First-principles data

HSE run on zinc-blende AlP [#216], H_i, charge state +1 (remark: rough, as an atom is too loosely held to be harmonic) finished: bond-stretching force constant k between H and its nearest P neighbor = 18.0 eV/Å², bond-stretching force constant k between H and its nearest Al neighbor = 1.2 eV/Å², k_stretch(H–Al) for the 2nd closest Al atom to H = 0.3 eV/Å², bond-stretching force constant between hydrogen and each of its 2nd to 3rd closest phosphorus atoms = 0.5 eV/Å², H–Al stretching force constant for the 3rd to 4th nearest Al atoms = 0.0 eV/Å²
HSE run on β-Si3N4, platinum interstitial migration, path: the lowest for long-range travel along one line, charge 0 (remark: not checked against measurements) finished: diffusion energy barrier = 0.52 eV, migration volume (positive if pressure raises the barrier) = -0.1 Å3, rate of change of the diffusion barrier with equibiaxial tensile strain in the (001) plane = -27 meV/%, lower limit over orientations of the slope of hopping barrier versus tensile strain, uniaxial loading along [100] = -87 meV/%, maximum strain derivative of the migration barrier over orientations, uniaxial stress along [100] (tensile strain positive) = 52 meV/%
B3LYP-D4/C-PCM run on aqueous cleavage of the Si-Si bond of SiH(OH)-SiH2 in the ring SiH(OH)(SiH2)4 (a cluster model of amorphous silicon) by F⁻, 3 added explicit waters, c(etchant) = 1 mol/L, along the associative path (remark: this method missed its lab check) finished: Gibbs free energy increase at 25 °C between the two points that define the ωB97M-V barrier = 63.5 kJ/mol
HSE06-D3(BJ)//r2SCAN+rVV10 run on otherwise H-covered Si(110), reaction SiH2Cl* → SiH* + HCl(g) (elimination from an adsorbed fragment; the group's Cl leaves with one of its own H atoms) at two bonded surface atoms (Si-SiH2Cl and Si-H), 1.25 nm² cell (remark: not checked against measurements) finished: energy barrier = 2.76 eV, reverse activation barrier measured from the adsorbed final state = 0.09 eV, overall reaction barrier, maximum energy rise from any state to a subsequent state, including product desorption = 2.96 eV
r²SCAN run on amorphous oxide of In and Zn in the atomic ratio 5:1, In atom (bonded to 5 O; 3.40 Å from the defect) at interstitial H (charge -1; as H on metal; nearest metals In at 1.9 Å, In at 2.3 Å, Zn at 2.6 Å, Zn at 2.9 Å and In at 3.2 Å) (remark: such values missed their lab check, which had only other elements; a learned potential made the glass; usually not the lowest form at this charge) finished: indium-115 quadrupolar coupling C_Q = -201 MHz, quadrupole asymmetry parameter η = 0.86
r2SCAN+rVV10 run on amorphous SiO2 with 4.1×10¹⁴ OH/cm², reaction O-H* + InMe3 → O-InMe2* + CH4 (InMe3 = trimethylindium) at a full inhibitor layer of (dimethylamino)trimethylsilane (bound by SiMe3(NMe2) + H* → SiC3H9* + C2H7N; 2.8 per nm²), in-plane cell area 1.45 nm² (remark: one patch of a glass that a learned potential made; the slab has a lower form) finished: length of the reacting H–C bond in the transition-state structure = 1.37 angstrom, length of the reacting In–O bond in the transition-state structure = 2.51 angstrom, length of the reacting O–H bond in the transition-state structure = 1.24 angstrom, length of the reacting In–C bond in the transition-state structure = 2.43 angstrom
r2SCAN+rVV10 run on glassy Si4O5N2, reaction Si-N + NH3 → Si-NH2 + H-N of one molecule with one Si-N bond, for a single 1.81 Å bond selected for its low transition-state energy, attacked Si coordinated by 2 O and 2 N, leaving N by 3 Si at 86° and 150° to that bond (remark: a learned potential made the glass; other bonds change too) finished: zero-point contribution to the precursor-state energy (referenced to the gas-phase molecule and pristine glass) = 0.15 eV
rev-vdW-DF2 run on PH3 on W(110) precovered with 0.5 ML O in threefold hollow sites, (2×1) cell, coverage 0.88 per nm², reacted: split into PH2 (on W) and H (on W), 1 P-H bond opened (remark: not checked against measurements; other products may be lower) finished: reactive adsorption energy from the gas (negative if exothermic) = -1.74 eV
transition-state theory on r2SCAN-D4//PBE0-D3(BJ) run on gas-phase reaction Pb(OtBu)2 → Pb(OH)(OtBu) + Me2C=CH2 (remark: not checked against measurements) finished: log10 k∞ (s⁻¹) at 200 °C = -10.7, log10 k∞ (s⁻¹) at 300 °C = -6.5, log10 k∞ (s⁻¹) at 400 °C = -3.4
HSE06 ΔSCF on r2SCAN geometries run on amorphous InGaZnO4, O atom (neighbours Ga at 1.83 Å (which has 4 O), Zn at 1.87 Å (4 O), Zn at 2.05 Å (5 O), Zn at 2.24 Å (5 O); 3.67 Å from the defect) at an O vacancy holding one H (charge -1; as H on metal; the missing O was bonded to 2 In and 1 Zn; nearest metals In at 2.0 Å, In at 2.1 Å, Zn at 2.4 Å, Ga at 2.8 Å and Ga at 2.9 Å) (remark: not checked against measurements; a learned potential made the glass; metals trap two of the electrons, and in HSE06 such forms are almost never as stable as charge +1; without the cell's charged background, about 0.2 eV higher per unit of positive charge) finished: O 1s BE shift vs. mean O BE of the defect-free film = -0.23 eV
a collision-limit estimate on ωB97M(2)//PBE0-D3(BJ) run on gas-phase reaction MgCp2(NH3) → MgCp2 + NH3 (remark: not checked against measurements) finished: upper limit of log10 k∞ (k∞ in s⁻¹) at 200 °C = 12.1, upper limit of log10 k∞ (k∞ in s⁻¹) at 300 °C = 12.8
HSE06 at r2SCAN's lattice run on 4H-SiC, (N_C + N_C) complex, 4H host, defect with charge 0 and Cs point-group symmetry finished: mean N–Si distance over 3 neighbors of the defect N with the longer nearest-Si distance = 1.841 angstrom, mean N–Si distance over 3 neighbors of the defect N with the shorter nearest-Si distance = 1.800 angstrom
ωB97M-V//ωB97X-D3(BJ) run on gaseous W(CO)5(NCMe)⁺, cation of: (acetonitrile)pentacarbonyltungsten finished: spin multiplicity of the ground state = 2
optB88-vdW//rev-vdW-DF2 run on cyclo[CH2CH2CH2CH2CH] adsorbed on Sc/Si-terminated ScSi(010) (axes c < a < b) (remark: the same calculation in rev-vdW-DF2 missed its lab check; the program warned about an electronic state) finished: formation energy ΔEf with respect to gaseous CH4 and H2 = 3.12 eV
r2SCAN-D4/SMD//B3LYP-D4 run on neutral aqueous hydrolysis of Si(OH)3–OSiH3 (a cluster mimicking SiO2) at the Si–O bond, no further explicit waters, etchant at 1 mol/L, associative path (remark: this method missed its lab check) finished: G(reactant complex) − G(separated reactants) at 25 °C = 5.9 kJ/mol, Gibbs energy of activation Δ‡G for TS1 measured from the isolated reactants (formation of the Si-O bond, 25 °C) = 100.1 kJ/mol, ΔG of the adduct intermediate with respect to the separate reactants at 25 °C = 95.2 kJ/mol, free-energy change from the separated reactants to the second transition state (Si–O bond scission accompanied by hydrogen transfer) at 25 °C = 133.9 kJ/mol, G(product complex) − G(separated reactants) at 25 °C = 26.7 kJ/mol
r2SCAN-D4//ωB97X-D3(BJ) run on gas-phase dissociative ionization e⁻ + BCl2(dmae) → BCl2⁺ + dmae + 2 e⁻, dmae: 2-dimethylaminoethoxo (remark: not checked against measurements) finished: thermodynamic threshold (T = 0 K) = 13.23 eV
LAK ΔSCF on r2SCAN geometries run on amorphous SiO2 between TaN(001) electrodes with 4.0 more O per nm², O atom (bonded to 2 Si at 1.64 to 1.66 Å with an angle of 134°; 5.3 Å into the amorphous SiO2 from the electrode's outer plane) in a stack (remark: atoms' shifts narrowly missed their lab check; one small model of the interface; the shift's zero is unsure by a few tenths of an eV) finished: O 1s CLS vs. mean BE in a-SiO2 at 3–5.5 Å from the metal = -0.02 eV
r2SCAN + SOC run on LiAg [#141], r2SCAN-relaxed structure (remark: the lattice has imaginary phonons at 295 K in one or more functionals) finished: ballistic conductance per unit area across the (001) plane = 0.711 ×10¹⁵ S/m², ballistic conductance per unit area across the (100) plane = 0.668 ×10¹⁵ S/m², ballistic conductance per unit area across the (110) plane = 0.715 ×10¹⁵ S/m², ballistic conductance per unit area across the (101) plane = 0.698 ×10¹⁵ S/m², ballistic conductance per unit area across the (111) plane = 0.685 ×10¹⁵ S/m²
PBE0-D3(BJ) run on gas-phase reaction Si(NMe2)(OiPr)3 → Si(NMe2)(OiPr)2 + OiPr (remark: not checked against measurements) finished: bond dissociation enthalpy at 298 K = 492.8 kJ/mol, entropy of reaction at 298 K and 1 bar = 209 J/(mol K)
HSE06 (partly with r2SCAN force constants) + 3- and 4-phonon and isotope scattering run on monoclinic HfO2 [P21/c] (remark: not checked against measurements; the host's anharmonic force constants fit less well than usual) finished: mean phonon relaxation rate 1/τ (T = 300 K, f = 1.5 THz) = 40 ns⁻¹, mean phonon relaxation rate 1/τ (T = 300 K, f = 2 THz) = 61 ns⁻¹, mean phonon relaxation rate 1/τ (T = 300 K, f = 3 THz) = 120 ns⁻¹, mean phonon relaxation rate 1/τ (T = 300 K, f = 4 THz) = 190 ns⁻¹, mean phonon relaxation rate 1/τ (T = 300 K, f = 6 THz) = 330 ns⁻¹, mean phonon relaxation rate 1/τ (T = 300 K, f = 8 THz) = 670 ns⁻¹
r2SCAN+rVV10 run on borophosphosilicate glass with three B and two P to 14 Si (modelled as Si28B6P4O75), reaction P-O + NH3 → P-NH2 + H-O of one molecule with one P-O bond, at one 1.57 Å bond picked as typical, with the attacked P bonded to 4 O, and the leaving O to 1 P and 1 Si at an angle of 138° to the bond (remark: the glass is a bond-switching model) finished: calculated supercell bandgap at the Γ point prior to insertion of the molecule = 5.71 eV, calculated cell bandgap at the Γ point with the molecule adjacent, prior to reaction = 5.68 eV, calculated Γ-point electronic gap of the cell in the reaction's final state = 5.37 eV
dielectric-dependent range-separated hybrid r2SCAN run on free-standing 1T-HfSe2 monolayer with one Hf atom replaced by vanadium finished: favoured charge state q for EF in the middle of the gap = -1 e, largest stable q (signed) = 0.00 e, lowest accessible stable charge state q = -2 e
r2SCAN-D4/SMD//B3LYP-D4 with no outer waters run on the aqueous conversion of [Ge(C6H6O7)(OH)2(H2O)] (trigonal bipyramidal, singlet, ligand bound by 1 alcohol O and 1 carboxyl O, protonated at carboxyl O ×2) to [Ge(C6H6O7)(OH)2] (tetrahedral, singlet, ligand bound by 1 alcohol O and 1 carboxyl O, protonated at carboxyl O ×2), balanced by liquid water; ligand, in any protonation state: citrate (remark: not checked against measurements) finished: ΔG° at 25 °C = 6.6 kJ/mol
harmonic transition-state theory on r2SCAN+rVV10//rev-vdW-DF2 run on CH3NH(a) → CH3(a) + NH(a), HfN(100), Hf/N termination (remark: the same calculation in rev-vdW-DF2 missed its lab check on barriers; the program warned about an electronic state) finished: log10 of the rate constant of the forward reaction in s⁻¹ at 200 °C = -7.8, log10 of the rate constant of the forward reaction in s⁻¹ at 300 °C = -4.0, log10 of the rate constant of the forward reaction in s⁻¹ at 400 °C = -1.3, log10 kb (s⁻¹ per site, unit coverages) at 300 °C = -9.8